formula & case & functional & result \\
\hline
gas-phase protonolysis Al(N(CH$_3$)$_2$)3 + PH$_3$ → Al(N(CH$_3$)$_2$)2(PH$_2$) + HN(CH$_3$)$_2$ & - & ωB97X-D3(BJ) & distance between the Al and N atoms of the reacting bond in the first reactant 1.78 angstrom; first-reactant Mayer bond order for the Al–N bond that undergoes reaction 1.11; first reactant's Hirshfeld charge on aluminum 0.58 e; length of the reacting H–P bond in the second reactant 1.42 angstrom; Mayer bond order of the reacting H-P bond in the second reactant 0.98 \\
reactant complex of the gas-phase ligand exchange Sb(N(CH3)2)3 + AlH3 → SbH(N(CH3)2)2 + AlH2(N(CH3)2) & singlet spin state & ωB97X-D3(BJ) & r_Al–N (bond formed during the reaction) 2.00 angstrom; MBO of the Al–N bond that forms in the reaction 0.54 \\
first transition state in AlN etching by aqueous HF with H$_3$O⁺, modeled as Al-N bond breaking in the AlF$_2$(H$_2$O)-NHAl(OH)$_2$(H$_2$O) cluster & 3 further explicit waters, etchant at 1 mol/L, its parts already together, a path on which the metal first binds the new group; at this point: Al-F forms and H transfer & B3LYP-D4/C-PCM & d(Al–N) for the bond to the leaving group 1.897 angstrom; imaginary-mode frequency ν$_i$ (magnitude) 119 cm-1; incipient Al–F bond length 2.586 angstrom; angle of the bond being formed to the leaving-group bond 77 deg \\